First-principles data

## diamond(001)-2×1, otherwise covered with H, reaction NH2* → NH* + H* (decomposition of an adsorbed fragment; the group's H moves to a surface C atom that is bonded to its site) at the two atoms of one dimer (C-NH2 and bare C), slab model with a 1.01 nm² lateral cell
rev-vdW-DF2//r2SCAN+rVV10 results
remark: not checked against measurements
reaction energy: -0.33 eV

## diamond (Fd-3m) with 3.12% of the C atoms replaced by N (5.5×10²¹ cm⁻³), ordered doping, neutral 3m-symmetry centers, lattice parameters constrained to undoped r2SCAN values, excluding spin-orbit coupling
HSE06 on r2SCAN geometries results
remark: not checked against measurements; the valence band edge is ill-defined
calculated mean energy of the majority-spin impurity band in the gap (above the valence band edge): 2.37 eV
calculated bottom of the majority-spin impurity band in the gap (above the valence band edge): 1.93 eV
calculated top of the majority-spin impurity band in the gap (above the valence band edge): 2.69 eV
filling of the majority-spin impurity band in the gap: 100 %
share on N of the majority-spin impurity band in the gap: 27 %
share on N's neighbors of the majority-spin impurity band in the gap: 48 %

## m-ZrO$_2$, Mo replacing Zr (Mo$_{Zr}$), charge +1, spin 1/2, about C1 symmetry, nucleus: O with 1 Mo at 1.88 Å and 2 Zr at 2.20 to 2.22 Å, 1.88 Å from the atom with the most spin
HSE06 results
isotropic ¹⁷O hyperfine coupling a: 3.20 MHz
axial ¹⁷O hyperfine coupling b (A∥ = a + 2b): -7.93 MHz
quadrupole coupling eQVzz/h of ¹⁷O: 3.23 MHz
field-gradient asymmetry η: 0.63
net spin on the atom (in its Voronoi cell): 0.027 electrons
net p spin on the atom (in its PAW sphere): 0.004 electrons

## H$_3$PO$_4$-mediated aqueous hydrolysis of the Si-O linkage of the cluster Si(OH)$_3$-OPO(OH)$_2$ (phosphosilicate glass model), 3 additional explicit water molecules, 1 M etchant, associative mechanism
B3LYP-D4/C-PCM results
remark: this method missed its lab check
Gibbs energy rise at 25 °C (between the two points that set ωB97M-V's barrier): 64.8 kJ/mol

## TaB$_2$ (P6/mmm), Re$_{i}$ diffusion
r2SCAN results
magnetic moment of Re (at the transition state): 0 μB
relaxation volume (at the transition state): 34.0 Å³
shortest Re-B distance (at the transition state): 2.05 Å
shortest Re-Ta distance (at the transition state): 2.54 Å

## germanium dangling bond with two Si back-bonds and one Ge back-bond near the SiO$_2$/Si$_{0.5}$Ge$_{0.5}$(001) interface, Si$_{0.5}$Ge$_{0.5}$ relaxed, 0.5 Å into the Si0.5Ge0.5 from interface 2, total charge +1, reaction: Ge-H + H on an anion → bare Ge + H2
r2SCAN results
remark: one path at one site in one model; the same calculation in HSE06 missed its lab check
energy of the initial state relative to the neutral dangling bond alone, H2 in the gas and a hole at the valence edge of Si0.5Ge0.5: 0.43 eV
energy of the transition state relative to the neutral dangling bond alone, H2 in the gas and a hole at the valence edge of Si0.5Ge0.5: 0.94 eV
energy of the final state relative to the neutral dangling bond alone, H2 in the gas and a hole at the valence edge of Si0.5Ge0.5: 0.67 eV

## polar orthorhombic (Pca21) HfO2 with La on 6.25% of the cation sites and H on 3.12% of the anion sites, stress-free, one quasi-random Hf30La2O62H2 cell
LDA results
remark: not checked against measurements
mean optical permittivity: 5.17

## •Si≡O_3 centre near the polar-face 4H-SiC/SiO$_2$ interface, 4.6 Å into the amorphous SiO2 from interface 1, the Si face, (0001), of 4H-SiC against SiO2, total charge +1, reaction: Si-H → bare Si + H on a nearby anion
HISS results
remark: one path at one site in one model; the products have a lower arrangement; the same calculation in HSE06 missed its lab check
reverse barrier: 0.77 eV

## aminated monoclinic HfO2(001), with 3.8 bridging NH2 and 3.8 bridging OH per nm², then modified (NH2 replaced by Cl: 3.8 per nm²), recoil ejection of HfCl from the surface, single trajectory, E$_{recoil}$ = 14.53 eV, HfCl with its bridging ligands kicked collectively along the outward normal, 5 Hf–O + 1 Cl–Hf bonds to the surface, Hf depth 2.26 Å below the top atom, cell area 1.06 nm², 0 K, leaving fragment = kicked atoms + ligands still attached − any lost
r2SCAN molecular dynamics results
remark: may be off, as the trajectory didn't conserve energy well
rise of the departing fragment (at 14.8 fs): 0.52 Å
rise of the departing fragment (at 31.3 fs): 1.04 Å
rise of the departing fragment (at 49.3 fs): 1.53 Å
rise of the departing fragment (at 71.8 fs): 2.03 Å
rise of the departing fragment (at 98.8 fs): 2.51 Å
rise of the departing fragment (at 132.25 fs): 3.01 Å

## zinc-blende GaAs (F-43m), Ir on Ga's site, net spin 0 μB at charge +2 and 1 μB at charge +1
DD-r2SCAN results
remark: such values missed their lab check
relaxation energy (charge +2, from the geometry of charge +1): 0.14 eV
Huang Rhys factor (charge +2, from the geometry of charge +1): 9.4
effective phonon energy (charge +2, along the +2/+1 configuration coordinate): 13 meV
relaxation energy (charge +1, from the geometry of charge +2): 0.15 eV
Huang Rhys factor (charge +1, from the geometry of charge +2): 9.7
effective phonon energy (charge +1, along the +2/+1 configuration coordinate): 14 meV

## hexagonal La$_2$O$_3$ (P$\bar{3}$m1), O vacancy defect neighboring Sr replacing La (Vac$_{O}$–Sr$_{La}$), ground-state structure at each charge state q
r2SCAN results
remark: the supercell may bias an open shell's anisotropy; not checked against measurements
lowest principal value of the elastic dipole (positive if it expands the crystal) (charge 0): 2.2 eV
middle principal value of the elastic dipole (positive if it expands the crystal) (charge 0): 5.7 eV
highest principal value of the elastic dipole (positive if it expands the crystal) (charge 0): 6.4 eV

## β-ZrF4(-111), reaction ZrH2* + 2 F* → Zr vacancy + ZrH2F2(g) at a top Zr atom (originally bonded to 6 F), 1.80 nm² cell
ωB97M-V//r2SCAN+rVV10 results
remark: not checked against measurements
desorption energy of the etch product: 2.65 eV

## HfSiO$_4$ (I4$_1$/amd), Si antisite on the Hf site neighboring F replacing O (Si$_{Hf}$–F$_{O}$), charge 0, spin 1/2, about C1 symmetry, nucleus: O with 2 Si at 1.67 to 1.75 Å and 1 Hf at 2.25 Å, 1.75 Å from the atom with the most spin
DD-PBE0 on HSE06 geometries results
isotropic ¹⁷O hyperfine coupling a: -19.6 MHz
axial ¹⁷O hyperfine coupling b (A∥ = a + 2b): -6.17 MHz
quadrupole coupling eQVzz/h of ¹⁷O: 4.50 MHz
net spin on the atom (in its Voronoi cell): 0.033 electrons

## a-GaZnO (Ga:Zn = 1:2), 13 O atoms (those within 4 Å of the defect) at an O vacancy (charge 0; the missing O was bonded to 4 Zn; nearest metals Zn at 1.5 Å, Zn at 1.6 Å, Zn at 1.9 Å, Zn at 2.2 Å and Zn at 3.1 Å)
r2SCAN results
remark: not checked against measurements; a learned potential made the glass
mean initial-state O 1s binding-energy shift (relative to the same atoms without the defect): 0.05 eV

## V_N–O complex near the SiO$_2$/GaN(1$\bar{1}$00) interface, within GaN, 0.5 Å from interface no. 1
HSE06 results
remark: one site in one model; not checked against measurements
binding energy (positive if bound) relative to a free O atom (charge -1 before and after): 7.31 eV
binding energy (positive if bound) relative to a free O atom (Fermi level at the CBM of GaN): 7.31 eV

## AlSc (Pm$\bar{3}$m), self-supporting film (orientation (110), thickness 3.1 nm), at 300 K, for charge transport in the [1$\bar{1}$0] direction in a slab of 13 atomic planes
PBEsol on rescaled r2SCAN geometries results
remark: not checked against measurements
ballistic conductance per width (Fermi level shifted by -0.2 eV): 14.8 G₀/nm
ballistic conductance per width (Fermi level shifted by -0.1 eV): 14.7 G₀/nm
ballistic conductance per width (Fermi level shifted by +0.1 eV): 14.5 G₀/nm
ballistic conductance per width (Fermi level shifted by +0.2 eV): 15.6 G₀/nm